First-principles data

4H-SiC (P63mc) doped with sulfur to 3.0×10²¹ cm⁻³ (6.25% of the silicon sites), periodically repeated neutral dopants, k site coordinated by 4 C, r2SCAN lattice constants of the pristine host, site symmetry m, no SOC / TASK on r2SCAN geometries (remark: not checked against measurements) / ΔE of the fourth-lowest split CBM level relative to the undoped CBM 0.272 eV / spectral weight of the fourth-lowest level into which the conduction band edge splits 10 %
Ni3Si (space group No. 221), L12-ordered, fully relaxed [111] tensile test / r2SCAN / lateral strain in the [1-10] direction at 1% elongation -0.2 % / lateral strain in the [1-10] direction at 2.5% elongation -0.6 % / lateral strain in the [1-10] direction at 5% elongation -1.0 % / lateral strain in the [1-10] direction at 7.5% elongation -1.4 %
near-interface oxygen vacancy in the Al2O3/Ga-terminated GaAs(001) stack, 4.7 Å into the amorphous Al2O3 from interface 2, the lower cation-terminated (001) face of GaAs against Al2O3, at a site bonded to 4 Al, Fermi level at the VBM of GaAs, against O2 molecules / HSE06 (remark: one site in one model; includes a wider rearrangement of the stack; not converged with the cell's size; a lower structure may be missing; not checked against measurements) / E_f (q = +2) 4.13 eV
RhAl (space group No. 221), S bound to the Rh vacancy / r2SCAN (remark: not checked against measurements; the small cell strains the interstitial, raising its energy) / log₁₀(N_vac/N_host) for a trapped S fraction of 0.5 at T = 100 °C -50.2 / log₁₀(N_vac/N_host) for a trapped S fraction of 0.5 at T = 400 °C -28.3 / log₁₀(N_vac/N_host) for a trapped S fraction of 0.5 at T = 800 °C -18.1
bare (110) facet of InAs, band of the rock of CH3 bonded to Si (mixed with the antisymmetric Si-C stretch of CH3 bonded to Si; the 2nd highest in wavenumber of 3 such; 2 modes per cell) at the reacting site after the step SiMe3(NMe2) → SiMe3* + NMe2*, cell covering 1.6 square nanometres / PBEsol (remark: not checked against measurements; the product may have lower forms; rough, from few k-points) / IR intensity per cell summed over both in-plane directions 19 km/mol
monoclinic HfO2, complex of Hf-site Zr and Hf-site Ti (ZrHf–TiHf), charge +1, spin 1/2, about C1 symmetry, nucleus: Ti with 7 O at 1.88 to 2.24 Å, part of the defect, 2.06 Å from the atom with the most spin / PBEsol on HSE06 geometries / ∫(ρ↑ − ρ↓) dV over the atom's Voronoi cell -0.026 electrons
GeSe in the amorphous state, reaction Ge-Ge + H2 → Ge-H + H-Ge of one molecule with one Ge-Ge bond, at one 2.5 Å bond picked for a low product, with the attacked Ge bonded to 3 Se and 1 Ge, and the leaving Ge to 4 Ge at angles of 82°, 107° and 112° to the bond / r2SCAN+rVV10 (remark: barely checked against measurements; a learned potential made the glass; probably about 0.2 eV too low, to judge by coupled cluster on molecules) / saddle-point energy (isolated molecule + pristine glass taken as zero) 1.88 eV / activation energy relative to the molecule's lowest-energy state next to the bond 1.50 eV
IrAl (space group Pm-3m), interstitial I, most stable site, I next to 2 Al and 4 Ir, host Al displaced off the lattice sites, I taken from I2 gas / r2SCAN+rVV10 on rescaled r2SCAN geometries (remark: not checked against measurements; the real crystal is probably full of vacancies, unlike this ideal one; the small cell strains the interstitial, raising its energy) / heat of solution without zero-point correction 14.26 eV / E_sol incl. r2SCAN ZPE 14.29 eV
N vacancy near the pseudomorphic Al0.5Ga0.5N/GaN(0001) interface, Al0.5Ga0.5N side of interface 1, which is the Ga-polar (0001) face of GaN, 6.0 Å in, 2 Al + 2 Ga nearest neighbours / HSE06 (remark: one site in one model; a metastable level; this method missed its lab check) / energy of the +3/+2 transition level relative to the valence-band edge of GaN 0.79 eV / trap depth below the GaN conduction band edge, +3/+2 transition 2.43 eV / energy of the +3/+2 transition level relative to the valence-band edge of Al0.5Ga0.5N 1.02 eV / trap depth below the Al0.5Ga0.5N conduction band edge, +3/+2 transition 3.13 eV / energy of the +2/+1 transition level relative to the valence-band edge of GaN 0.60 eV / trap depth below the GaN conduction band edge, +2/+1 transition 2.61 eV
Mo at the Σ27 (115)[1-10] symmetric tilt grain boundary in fcc Cu, 1.0 solute atoms per nm² / RPBE (remark: the same calculation in r2SCAN missed its lab check; may depend on the cell's size) / impurity segregation energy at its preferred segregation site, relative to its preferred site in bulk copper (negative if bound) -0.30 eV
Si-terminated ZrSi2(021) surface with one Si atom at 5.6 Å depth replaced by As, axes c < a < b / rev-vdW-DF2 / As z-coordinate relative to the top atoms of the clean slab (positive towards vacuum) -5.57 Å / distance of As from the ideal lattice position 0.03 Å / As–Si NN distance 2.50 Å / As–Zr NN distance 2.72 Å / q_Bader(As) -1.08 e / maximum host-atom displacement 0.31 Å
Ta–O bond cleavage in TaO(OH)2-OTaO(OH)2 (a cluster model of Ta2O5) by HF2⁻ in aqueous solution, 1 further explicit water, [etchant] = 1 M, path with the metal binding the incoming group first / ωB97M-V/SMD//B3LYP-D4 (remark: this method missed its lab check; includes the metal's uptake of water; the metal may hold too few waters; with so few waters the separated reactants lie too high, so the etchant seems too reactive; forms with a further bridge, which can be much lower, were left out) / ΔE_el(separated reactants → reactant complex) -81.7 kJ/mol / electronic energy of the first transition state (Ta-F bond formation) relative to the separated reactants -74.3 kJ/mol / electronic energy of the first intermediate (bond intact, new non-water ligand on the metal) relative to the separated reactants -146.4 kJ/mol / ΔE_TS2 vs. isolated reactants, Ta-F formation + H transfer -126.4 kJ/mol / E_el(INT2) − E_el(separated reactants) with the bond intact and a new non-H2O ligand on the metal -207.6 kJ/mol / ΔE(TS3, Ta–O cleavage) relative to isolated reactants -148.6 kJ/mol
α-cristobalite SiO2(101) with 4.9 single silanols per nm², C atom (in a molecule with no bond to the surface; bonded to 2 H, C and As; one of 3 alike) of intact adsorbed AsEt3, coverage 0.61 per nm² / PBEsol ΔSCF on r2SCAN+rVV10 geometries (remark: not checked against measurements) / core-level C 1s binding-energy shift (relative to C bonded to 2 H, C and As in gaseous AsEt3) -0.03 eV
post-reactive complex in the gas-phase reaction of SiF(NH2)3 with NH3 to give Si(NH2)4 and HF, multiplicity: singlet / ωB97X-D3(BJ) / Si-F internuclear distance for the bond broken in going from reactants to products 3.30 Å / Mayer bond order (MBO) of the Si–F bond cleaved during the reaction 0.06 / H-N internuclear distance for the bond broken in going from reactants to products 1.63 Å / Mayer bond order (MBO) of the H–N bond cleaved during the reaction 0.18 / Si-N internuclear distance for the bond formed in going from reactants to products 1.76 Å / Mayer bond order (MBO) of the Si–N bond created during the reaction 1.03
oxygen diffusing through bulk ruthenium / PBEsol (remark: the same calculation in r2SCAN missed its lab check) / Q = E_f + E_m (E_f = 0 if no defect must form) 1.04 eV
zinc-blende GaP (space group No. 216), complex of Ga-site Zn and Ga-site Si (ZnGa–SiGa), charge 0, Cs symmetry, local vibrational mode: the highest of 3, mainly a stretch of P-Si / r2SCAN / ν_harm 467 cm⁻¹ / harmonic vibrational frequency (64-site supercell, single k-point) 465 cm⁻¹ / harmonic wavenumber for ²⁸Si → ³⁰Si isotopic substitution at the Si atom of the defect 459 cm⁻¹
amorphous MgSiO3, one N2 molecule, at one cell's bottleneck, centred 1.22 Å from the nearest atom of the undisturbed glass, closest contact N to Mg 2.15 Å / r2SCAN on r2SCAN+rVV10 geometries (remark: not checked against measurements; a learned potential made the glass; bonds of the glass change; counted from a lower form of the glass) / activation energy of permeability (peak of the lowest-barrier path across the glass, gas-phase reference) 3.22 eV / migration barrier from the lowest-energy site to the highest saddle point on the most favorable path through the glass 3.21 eV
α-Al2O3, complex of Al-site Ge and Al-site Ga (GeAl–GaAl), charge 0, spin 1/2, about C3 symmetry, nucleus: Ge with 6 O at 1.97 to 2.12 Å, part of the defect and with the most spin / HSE06 (remark: this charge is never the stable one; the isotropic part lacks core polarization) / a_iso(⁷³Ge) -1644 MHz / ⁷³Ge dipolar hyperfine constant T (A∥ = a_iso + 2T) -0.49 MHz
splitting of the silicon model compound SiF3-SiH2OH at the Si-Si bond by HF in water, 3 additional explicit H₂O, etchant at 1 mol L⁻¹, associative reaction path / DLPNO-CCSD(T)/CBS//B3LYP-D4 plus ωB97M-V/SMD solvation (remark: this method missed its lab check; the change with temperature is unreliable) / log10 of the pseudo-first-order Eyring rate constant per bond in s⁻¹ at 80 °C and 1 mol/L etchant -3.0
Ge(100)-(2×1), with one OH and one H on each dimer, and every OH on the same side of the row, Hf atom (in C11H24HfN3; bonded to 3 N and 5 C, and to O of the surface) of reacted HfCp(NMe2)3 (turned into C11H24HfN3 (with H from the slab, on O)), coverage 0.78 per nm² / r2SCAN ΔSCF on r2SCAN+rVV10 geometries (remark: not checked against measurements; other products may be lower; less sure for a transition metal in a compound) / binding-energy shift of the Hf 4f7/2 photoemission line relative to the Hf site bonded to 3 N and 5 C in the gas-phase HfCp(NMe2)3 precursor -0.27 eV / initial-state part of the Hf 4f7/2 shift (relative to Hf bonded to 3 N and 5 C in gaseous HfCp(NMe2)3) 0.88 eV / final-state (screening) part of the Hf 4f7/2 shift (relative to Hf bonded to 3 N and 5 C in gaseous HfCp(NMe2)3) -1.15 eV
interstitial B at the metastable form of the coincidence interface of RuAl(110) with O-terminated α-quartz SiO2(0001), areal solute density 1/1.26 nm⁻², commensurate 10:6 surface cells, θ = 0°, ε(SiO2) = 1.1%, -1% / PBEsol (remark: not checked against measurements; an idealized interface, with no sites tried inside the SiO2; the partner has distorted; the clean interface may be only metastable; it's nearly two separate defects in one place; may depend strongly on the coverage; the interface was relaxed in a higher electronic state) / energy of the solute at its most stable segregation site minus that at an interstitial site in bulk RuAl -2.36 eV
monoclinic ZrO2 (space group No. 14), complex of Zr-site Hf and O-site Cl (HfZr–ClO), charge 0, spin 1/2, on the O site with 3 Zr at a mean 2.09 Å, about C1 symmetry, nucleus: O with 4 Zr at 2.10 to 2.30 Å, 2.1 Å from the atom with the most spin / PBEsol on HSE06 geometries / ¹⁷O A_iso 2.37 MHz / ¹⁷O anisotropic HFCC A_aniso (A∥ = A_iso + 2A_aniso) -5.69 MHz / e²qQ/h for ¹⁷O -0.36 MHz / ∫(ρ↑ − ρ↓) dV over the atom's Voronoi cell 0.065 electrons
reaction ZrI4* + AlI3* → AlI4* + ZrI3* on Al-terminated D023-ZrAl3(110) / rev-vdW-DF2 (remark: this method puts whole depositions too far uphill) / reaction energy E_rxn, non-interacting separate adsorbates 1.42 eV
near-interface Ga dangling bond (three N neighbours) with an extra S, Si3N4 on polar-face GaN, 0.6 Å deep in GaN, interface 1, Ga-face (0001) GaN/Si3N4 / HSE06 (remark: one site in one model; the site was built around H, so may be tight; a lower structure may be missing; the passivant also bonds to other atoms; not checked against measurements) / binding energy with respect to atomic S (positive = exothermic binding), q = 0 → 0 2.75 eV / E_bind(S) (relative to the isolated atom, ε_F at the VBM of GaN, positive if exothermic) 3.16 eV